A surface Ga atom (bonded to 3 As, and to O of the adsorbate; 0.6 Å below the adsorbate-free surface's top heavy atom) beside intact adsorbed HCOOH on bare In0.5Ga0.5As(110) (coverage 0.69 per nm²) was studied in HSE06 ΔSCF on r2SCAN+rVV10 geometries (remark: its lab check passed, but had no case like this; the alloy is an ordered stand-in), where its core-level Ga 2p3/2 binding-energy shift (relative to the substrate's own line) equals 0.16 eV.
A surface Ga atom (bonded to 5 O; 1.7 Å below the adsorbate-free surface's top heavy atom) beside reacted AlMe3 (split into C2H6Al (on Ga and O) and CH3 (on Ga)) on clean β-Ga₂O₃(010) surface (coverage 0.73 per nm²) was studied in HSE06 ΔSCF on r2SCAN+rVV10 geometries (remark: its lab check passed, but had no case like this; the surface is metastable, as it has a lower form; other products may be lower), where its core-level Ga 2p3/2 binding-energy shift (relative to the substrate's own line) equals 0.47 eV.
A Ga atom (bonded to 3 C, and to 3 Co of the surface) of intact adsorbed GaEt3 on clean Co(0001) (coverage 1.19 per nm²) was studied in PBEsol ΔSCF on r2SCAN+rVV10 geometries (remark: not checked against measurements; at best metastable, as a reacted form is lower), where its core-level Ga 2p3/2 binding-energy shift (relative to Ga bonded to 3 C in gaseous GaEt3, after adding the adsorbate-free surface's work function) equals -1.97 eV.
Within r2SCAN ΔSCF on r2SCAN+rVV10 geometries, a surface Ga atom (bonded to 3 N, and to Cl of the adsorbate; level with the adsorbate-free surface's top heavy atom; one of 2 alike) beside intact adsorbed HfCl4 on bare GaN(10-10) (coverage 1.01 per nm²) (remark: its lab check passed, but had no case like this) is found to have a core-level Ga 2p3/2 binding-energy shift (relative to the substrate's own line) of 0.41 eV, an initial-state part of the Ga 2p3/2 shift (relative to the substrate's own line) of 0.31 eV and a final-state (screening) part of the Ga 2p3/2 shift (relative to the substrate's own line) of 0.10 eV.
Within PBEsol ΔSCF on r2SCAN+rVV10 geometries, a surface Ga atom (bonded to 4 O, and to O of the adsorbate; 1.0 Å below the adsorbate-free surface's top heavy atom) beside the adsorbed product of the step O-Ti(OiPr)3* + H2O → O-Ti(OH)(OiPr)2* + iPrOH (earlier: Ti(OiPr)4 binds at O-H and loses OiPr as iPrOH) on am-InGaZnO₄ with a surface OH concentration of 6.9 per nm² (coverage 0.86 per nm²) (remark: its lab check passed, but had no case like this; one small patch, and a learned potential made the glass; the surface is metastable, as it has a lower form; the product may have lower forms) is found to have a core-level Ga 2p3/2 binding-energy shift (relative to the substrate's own line) of 0.30 eV.